compound	space group	case	method	remark	result
Na4GaTiSi2O12P	Cc	-	r2SCAN	-	volume 11.5 Å³ per atom
TiErO3Br	C2/m	-	r2SCAN	-	volume 15.4 Å³ per atom
Hg3Cs2Se4	Ibam	-	r²SCAN+rVV10	-	bulk modulus 25 GPa
Sc4P3Te	P63/mmc	-	r²SCAN+rVV10	-	calculated band gap 0.00 eV
Y2Cu2Ge3	Cmcm	-	r²SCAN+rVV10	-	volume 18.0 Å³ per atom
InAsSe3	Cmc21	-	r2SCAN	-	electronic permittivity by r2SCAN 11.92
TaGa11La6O28	C2	-	r²SCAN+rVV10	-	net moment 0.00 μB per atom
LaAsS	Pnma	-	DD-RSH-CAM with spin-orbit coupling	-	calculated band gap 0.53 eV
V3ZrO9	Cc	-	r²SCAN+U	-	largest atomic moment 0.70 μB; magnetisation 0.00 T; lead of parallel spins over the best other order -1 meV per magnetic atom
ErCuS2	Pnma	-	HSE06	4f levels left out	calculated band gap 2.63 eV
CaTlBi2	P4/mmm	(201) surface	r²SCAN+rVV10	-	work function 3.80 eV
Au2NiLa	Cmcm	-	r2SCAN	-	shear modulus 36 GPa; Young's modulus 97 GPa
KLaPdO3	C2/m	-	r2SCAN	-	energy of formation -2.18 eV per atom
Nd5Ge3N (11-22) surface	P63/mcm	-	r2SCAN	-	surface energy 1.02 J/m²
Al2Zn5S8	I-4m2	-	GLLB-SC	-	calculated excess of the least direct gap over the band gap in GLLB-SC 0.00 eV
Li4Hf3S8	R-3m	-	r²SCAN+rVV10	-	volume 18.5 Å³ per atom